Simulation summary

dimerized Si(100)-(2×1) with one terminal Si-H bond per dimer atom, etch step Br2(g) → Br (held as an anion, near the surface but with no covalent bond to it) + Br (on a further Si and its neighbour Si), with the surface's Si-Si parted (the first reaction of Br2 near the Si-Si dimer bond of (*Si)2(*SiH)SiBr), 1.18 nm² supercell; HSE06-D3(BJ)//r2SCAN+rVV10 (remark: r2SCAN+rVV10 missed its lab check on barriers; another bond may react more easily); activation barrier (from the adsorbed state): 0.47 eV; transition-state energy (relative to the separated reactants): 0.03 eV; reverse barrier: 0.12 eV; overall barrier (largest rise from any state to a later one): 0.47 eV
amorphous HfF4, ligand transfer F* + SiBr4 → Br* + SiFBr3, which hands Br to a top Hf atom (originally bonded to 6 F), surface unit cell of 1.39 nm²; ωB97M-V//r2SCAN+rVV10 (remark: r2SCAN+rVV10 missed its lab check on barriers; one site of one small amorphous model); activation barrier (from the adsorbed state): 0.82 eV; transition-state energy (relative to the separated reactants): 0.15 eV; reverse barrier (from the adsorbed products): 1.02 eV; overall barrier (largest rise from any state to a later one, desorption included): 0.82 eV
Ge(111) with one H bonded to every outermost Ge atom, etch step (*Ge)3GeBr + HF(g) → (*Ge)2GeBrF + *GeH (HF breaking the Ge-Ge back bond), surface unit cell of 1.25 nm²; HSE06-D3(BJ)//r2SCAN+rVV10 (remark: r2SCAN+rVV10 missed its lab check on barriers); activation barrier (from the adsorbed state): 2.47 eV; transition-state energy (relative to the separated reactants): 2.20 eV; reverse barrier: 1.39 eV
β-Si3N4(0001) (NH2: 6.0/nm², NH: 6.0/nm²), reaction N-H* + TiF4 → N-TiF3* + HF (first ligand exchange), 1.50 nm² surface cell; r2SCAN+rVV10 (remark: this method missed its lab check on barriers); activation barrier (from the adsorbed state): 1.42 eV; transition-state energy (relative to the separated reactants): 0.15 eV; reverse barrier (from the adsorbed products): 0.01 eV; overall barrier (largest rise from any state to a later one, desorption included): 1.70 eV
(101) surface of α-cristobalite SiO2 with 4.9 Q³ silanols per nm², reaction O-H* + SiF4 → O-SiF3* + HF (first ligand exchange), 1.63 nm² surface cell; r2SCAN+rVV10 (remark: this method missed its lab check on barriers); activation barrier (from the adsorbed state): 0.79 eV; transition-state energy (relative to the separated reactants): 0.44 eV; reverse barrier (from the adsorbed products): 0.77 eV; overall barrier (largest rise from any state to a later one, desorption included): 0.79 eV
fluorinated (-111)-oriented slab of monoclinic ZrO2 with 18.0 × 10¹⁴ fluorine atoms per cm², ligand transfer F* + SiCl4 → Cl* + SiFCl3, which hands Cl to a top Zr atom (originally bonded to 5 F and 3 O; already with 2 Cl in place of as many F), surface unit cell of 1.33 nm²; r2SCAN+rVV10 (remark: this method missed its lab check on barriers; a higher saddle may lie on the way; a lower path may exist; the saddle may be that of another motion; the starting surface has a lower form; the surface is metastable, as it has a lower form); activation barrier (from the adsorbed state): 1.72 eV; transition-state energy (relative to the separated reactants): 1.24 eV; reverse barrier (from the adsorbed products): 1.35 eV; overall barrier (largest rise from any state to a later one, desorption included): 1.72 eV
GaN(0001) with every outermost Ga singly capped (OH:H2O = 3:1), etch step *Ga + *OH + HF(g) + HF(g) → *Ga-F + HF(g) + H2O(g) (HF turning OH into H2O, with a second HF as the proton's relay), surface unit cell of 1.05 nm²; RPBE//r2SCAN+rVV10 (remark: not checked against measurements; a higher saddle may lie on the way; the polar slab has an unscreened field; the saddle covers only a later part of the step; the saddle may be that of another motion; the surface is metastable, as it has a lower form); activation barrier (from an intermediate): 0.71 eV; transition-state energy (relative to the separated reactants): -0.12 eV; overall barrier (largest rise from any state to a later one, desorption included): 0.71 eV
(0001) surface of InN, hydrogen-terminated away from the reaction site, reaction InCH3(g) + NH2* → NH(InH(CH3))* (insertion in a surface bond) at a surface In atom, three out of four top-layer atoms carry H, as does an In next to the site, 1.30 nm² simulation cell; HSE06-D3(BJ)//r2SCAN+rVV10 (remark: not checked against measurements; a higher saddle may lie on the way; the path was followed in a higher electronic state; the surface rearranged as it relaxed); activation barrier (from the adsorbed state): 2.49 eV; transition-state energy (relative to the separated reactants): -0.22 eV; reverse barrier: 0.84 eV
bare α-Al2O3(0001), reaction SiCl4 → SiCl3* + Cl* (dissociative adsorption), 1.37 nm² surface cell; RPBE//r2SCAN+rVV10 (remark: r2SCAN+rVV10 missed its lab check on barriers); activation barrier (from the adsorbed state): 1.01 eV; transition-state energy (relative to the separated reactants): 1.16 eV; reverse barrier: 2.21 eV; overall barrier (largest rise from any state to a later one): 1.16 eV
GaAs(110) with Ga-OH and As-H surface groups, one on each top Ga and As atom, reaction O-H* + TiCl4 → O-TiCl3* + HCl (first ligand exchange), surface cell area 1.35 nm²; ωB97M-V//r2SCAN+rVV10 (remark: r2SCAN+rVV10 missed its lab check on barriers; a lower path may exist); activation barrier (from the adsorbed state): 0.75 eV; transition-state energy (relative to the separated reactants): -0.47 eV; reverse barrier (from the adsorbed products): 0.61 eV; overall barrier (largest rise from any state to a later one, desorption included): 0.75 eV
a-SrTiO3, reaction Ti-O + NH3 → Ti-NH2 + H-O of one molecule with one Ti-O bond, for the bond that gave the lowest TS in the search; rev-vdW-DF2 on r2SCAN+rVV10 geometries (remark: barely checked against measurements; a learned potential made the glass; probably about 0.2 eV too low, to judge by coupled cluster on molecules; the search is unsure in glasses with a metal; the attacked bond doesn't fully break); activation barrier (from the molecule's lowest state beside the bond): 0.18 eV
a-Hf2Si2O5N2, reaction Si-O + NH3 → Si-NH2 + H-O of one molecule with one Si-O bond, for one 1.6 Å bond taken as typical, between an attacked Si with 2 O and 2 N nearest neighbours and a leaving O with 1 Si and 2 Hf at 94° and 154° to the bond; rev-vdW-DF2 on r2SCAN+rVV10 geometries (remark: barely checked against measurements; a learned potential made the glass; other bonds change too; probably about 0.2 eV too low, to judge by coupled cluster on molecules; the search is unsure in glasses with a metal; the highest of 3 saddles; includes the molecule's move from another atom, where it may react more easily; a higher saddle may lie on the way); activation barrier (from the molecule's lowest state beside the bond): 1.97 eV